Crystal, Space group, Functional, Atomic volume [A^3/atom]
orthorhombic SrGa₂Se₄, Cccm, r²SCAN+rVV10, 26.5
tetragonal CuGeF₆, I4/mmm, r2SCAN, 13.8
tetragonal SrNd₂Se₄, I4̄2d, r²SCAN+rVV10, 26.1
rhombohedral BiAl(BO₃)₂, R3̄, HSEsol, 10.0